Simulation summary

ReMoS4 (R3m, No. 160) | revTPSS | density of states within about 0.2 eV of the Fermi energy: 0.626 states/eV per atom
Mn2CdBaO6 (P-6m2, No. 187) | PBE (remark: doubtful) | density of states within about 0.2 eV of the Fermi energy: 0.036 states/eV per atom | spin polarisation in the vicinity of the Fermi level: 52.43 %
NiIrGeSi (Pm, No. 6), -2.25% (001) biaxial strain, out-of-plane dimension fixed | PBEsol | density of states within about 0.2 eV of the Fermi energy: 0.334 states/eV per atom | E(ε) − E(0): 21.42 meV per atom | mean in-plane stress (negative in compression): -11.49 GPa
Pd3Pt3GeSi2 (P-62m, No. 189), (0001) plane strained biaxially by +3.6% | RPBE | density of states within about 0.2 eV of the Fermi energy: 0.187 states/eV per atom
B2 AlSc (Pm-3m, No. 221) | PBE | density of states within about 0.2 eV of the Fermi energy: 0.415 states/eV per atom | mean carrier speed at the Fermi energy: 4.587 10⁵ m/s | modulus of rigidity (Hill average): 41.24 GPa | Young's modulus E in the Hill approximation: 104.9 GPa | C11: 92.44 GPa | C12: 68.96 GPa
CuCdSb (F-43m, No. 216), at the lattice parameters of MgCuSb | PBEsol | density of states within about 0.2 eV of the Fermi energy: 0.307 states/eV per atom | mean carrier speed at the Fermi energy: 8.701 10⁵ m/s
HgCdSe2 (P4/mmm, No. 123), input structure: Amm2 (No. 38) | r2SCAN | density of states within about 0.2 eV of the Fermi energy: 0.297 states/eV per atom | mean carrier speed at the Fermi energy: 5.398 10⁵ m/s | ΔE relative to P4/mmm: 0.00 meV per atom
Hf5CN4 (I4/m, No. 87) | SCAN | density of states within about 0.2 eV of the Fermi energy: 0.257 states/eV per atom
ZrTaP2 (P3m1, No. 156), pressurized to 6 GPa | PBE | density of states within about 0.2 eV of the Fermi energy: 0.909 states/eV per atom | mean carrier speed at the Fermi energy: 2.348 10⁵ m/s
Ti2HfC2N (P-3m1, No. 164) | TPSS | density of states within about 0.2 eV of the Fermi energy: 0.236 states/eV per atom
CdAgCu (Imma), +2% biaxial strain in the (010) plane | AM05 | density of states within about 0.2 eV of the Fermi energy: 0.345 states/eV per atom
PtSe (Fm-3m, No. 225) | PBEsol | density of states within about 0.2 eV of the Fermi energy: 0.509 states/eV per atom | mean carrier speed at the Fermi energy: 11.12 10⁵ m/s | modulus of rigidity (Hill average): 32.84 GPa | Young's modulus E in the Hill approximation: 92.03 GPa | C11: 298.5 GPa | C12: 83.35 GPa
Mo3NbC2N2 (Pm, No. 6), (010) plane strained biaxially by -0.8% | LAK | density of states within about 0.2 eV of the Fermi energy: 0.261 states/eV per atom
NiS (P63/mmc), on the lattice of NiSe | r2SCAN (remark: doubtful) | density of states within about 0.2 eV of the Fermi energy: 0.801 states/eV per atom
Ti3SeS5, sheet | PBE | density of states within about 0.2 eV of the Fermi energy: 0.182 states/eV per atom
Mo3Nb3Ti2 (Pmm2, No. 25), (010) plane strained biaxially by -1.2% | r2SCAN | density of states within about 0.2 eV of the Fermi energy: 1.124 states/eV per atom | E(ε) − E(0): 3.953 meV per atom | mean in-plane stress (negative in compression): -3.008 GPa
Co2Cu2Al (Imm2) | optB88-vdW | density of states within about 0.2 eV of the Fermi energy: 0.664 states/eV per atom | spin polarisation in the vicinity of the Fermi level: -37.68 % | largest single-site spin moment (m_max): 1.424 μB
TiWO4 (Cmmm, No. 65), sheared by +1.12% between the [100] and [010] axes | r2SCAN | density of states within about 0.2 eV of the Fermi energy: 0.578 states/eV per atom
Zn5Ga (P-6m2), -4.5% uniaxial strain along [1-100], other dimensions held | WC (remark: doubtful: the k-mesh, or the interpolation on it, may be too coarse) | density of states within about 0.2 eV of the Fermi energy: 0.235 states/eV per atom
MoIrO5 (Amm2, No. 38), +1.6% (001) biaxial strain, out-of-plane dimension fixed | PBEsol (remark: doubtful) | density of states within about 0.2 eV of the Fermi energy: 0.293 states/eV per atom
MgHgPtGd (F-43m, No. 216) | PBE | density of states within about 0.2 eV of the Fermi energy: 0.612 states/eV per atom | mean carrier speed at the Fermi energy: 6.622 10⁵ m/s | spin polarisation in the vicinity of the Fermi level: -5.26 % | largest single-site spin moment (m_max): 6.808 μB
NbSTe (P-3m1) | PBE+D3(BJ) | density of states within about 0.2 eV of the Fermi energy: 0.610 states/eV per atom
Al3InCu2 (Fmm2, No. 42), sheared by +2.25% between the [001] and [010] axes | revPBE | density of states within about 0.2 eV of the Fermi energy: 0.347 states/eV per atom
Ge2In2STe4 (Cm), at 2 GPa | r2SCAN | density of states within about 0.2 eV of the Fermi energy: 0.169 states/eV per atom